DFT-r2SCAN predicts that RbWSbO<sub>6</sub> (Ima2, no. 46) has a calculated least direct gap with spin-orbit coupling of 3.47 eV. r²SCAN+rVV10 gives K<sub>2</sub>BaSrI<sub>6</sub> (R3, no. 146) a calculated least direct gap with spin-orbit coupling of 4.36 eV. DFT-r2SCAN gives NaLi<sub>2</sub>Bi<sub>3</sub>S<sub>6</sub> (C2/m, no. 12) a calculated least direct gap with spin-orbit coupling of 1.15 eV. DFT-r2SCAN gives K<sub>2</sub>PtC<sub>2</sub> (P-3m1, no. 164) a calculated least direct gap with spin-orbit coupling of 0.79 eV. DFT-r2SCAN predicts that Li<sub>2</sub>HgGeF<sub>8</sub> (C2/m, no. 12) has a calculated least direct gap with spin-orbit coupling of 4.14 eV. DFT-r2SCAN predicts that BiRhF<sub>6</sub> (R-3, no. 148) has a calculated least direct gap with spin-orbit coupling of 2.11 eV. DFT-r2SCAN predicts that Bi<sub>2</sub>O<sub>2</sub>S (I4/mmm, no. 139) has a calculated least direct gap with spin-orbit coupling of 1.60 eV. DFT-r2SCAN gives BaAc<sub>2</sub>TiN<sub>4</sub> (Cmcm, no. 63) a calculated least direct gap with spin-orbit coupling of 1.16 eV. DFT-r2SCAN gives AgHgRhF6 (P-31c) a calculated least direct gap with spin-orbit coupling of 1.03 eV. DFT-r2SCAN predicts that BaPa2N4 (Fd-3m) has a calculated least direct gap with spin-orbit coupling of 2.32 eV. r²SCAN+rVV10 predicts that BaPbMgTe3 (P21/m) has a calculated least direct gap with spin-orbit coupling of 1.69 eV. DFT-r2SCAN predicts that Bi7ScTi6O24 (P1) has a calculated least direct gap with spin-orbit coupling of 2.64 eV. r²SCAN+rVV10 gives RbTl2Br3 (Immm) a calculated least direct gap with spin-orbit coupling of 2.89 eV. DFT-r2SCAN gives KNa2TlF6 (R3) a calculated least direct gap with spin-orbit coupling of 4.18 eV. r²SCAN+rVV10 predicts that RbTlCdBr<sub>6</sub> (P312, no. 149) has a calculated least direct gap with spin-orbit coupling of 1.92 eV. r²SCAN+rVV10 predicts that SrCaPb<sub>2</sub>Br<sub>8</sub> (P2/m, no. 10) has a calculated least direct gap with spin-orbit coupling of 2.86 eV.